trigonal AgLi<sub>2</sub>IrH<sub>6</sub> [P-3m1], -0.5% biaxial strain in the (0001) plane; HSE06+BSE; binding energy of the lowest direct exciton 0.510 eV; refractive index at 589 nm with excitons 2.195
cyclohexasulfur (S), -2.25% biaxial strain in the (11-20) plane; G0W0+BSE; binding energy of the lowest direct exciton 0.933 eV; reflectance at 589 nm 15.68 %; refractive index at 589 nm 2.311 [measured: unstrained S (amorphous): refractive index 1.998 (at 589 nm, 298 K)]
rhombohedral LiYTi<sub>2</sub>O<sub>6</sub> [R3]; HSE06+BSE; binding energy of the lowest direct exciton 0.679 eV; energy of the lowest bright exciton 4.285 eV; refractive index at 589 nm with excitons 2.412
cubic CaF<sub>2</sub>, +3% biaxial strain in the (110) plane; HSE06+BSE; binding energy of the lowest direct exciton 1.342 eV; energy of the lowest bright exciton 7.927 eV; refractive index at 589 nm with excitons 1.565 [measured: unstrained CaF2 (Fm-3m): exciton binding energy 1 eV (single crystal, from exciton peak to conduction band bottom, spectra accuracy about 0.6 eV, X-ray emission/quantum yield spectra), refractive index 1.434 (average index)]
monoclinic TlGaCl<sub>6</sub> [C2]; HSE06+BSE; binding energy of the lowest direct exciton 1.220 eV; energy of the lowest bright exciton 3.072 eV
orthorhombic SeO<sub>2</sub> [P2<sub>1</sub>2<sub>1</sub>2<sub>1</sub>], +1.2% shear strain between [100] and [001]; HSE06+BSE; binding energy of the lowest direct exciton 1.071 eV; energy of the lowest bright exciton 3.867 eV; refractive index at 589 nm with excitons 2.177 [measured: unstrained SeO2 (P42/mbc): refractive index 1.76 (at 589 nm)]
monoclinic TeO<sub>2</sub> [C2/c]; HSE06+BSE; binding energy of the lowest direct exciton 0.746 eV; energy of the lowest bright exciton 4.033 eV; refractive index at 589 nm with excitons 2.357 [measured: TeO2 (P41212): refractive index 2.27 (at 633 nm)]
RbLiGeF6 [P312], +1% biaxial strain in the (11-20) plane; HSE06+BSE; binding energy of the lowest direct exciton 3.213 eV; energy of the lowest bright exciton 6.319 eV; onset of strong absorption (10 per μm) 6.137 eV; reflectance at 589 nm 3.243 %; refractive index at 589 nm 1.439
trigonal MgGeTeO<sub>6</sub> [P312]; G0W0+BSE; binding energy of the lowest direct exciton 0.752 eV; energy of the lowest bright exciton 5.690 eV; refractive index at 589 nm with excitons 1.817
CF<sub>4</sub> phase II; HSE06+BSE; binding energy of the lowest direct exciton 3.401 eV; energy of the lowest bright exciton 9.595 eV; refractive index at 589 nm with excitons 1.340
rhombohedral CaLa<sub>2</sub>SiO<sub>6</sub> [R-3]; HSE06+BSE (remark: doubtful); binding energy of the lowest direct exciton 0.682 eV; energy of the lowest bright exciton 5.562 eV; refractive index at 589 nm with excitons 2.105
C8H6Se2 [P21/c]; HSE06+BSE; binding energy of the lowest direct exciton 0.855 eV; energy of the lowest bright exciton 2.626 eV